Simulation summary

formula  space group  functional  magnetization M [μB/atom]
Sr2RuPbO6  I4/m  LDA  0.2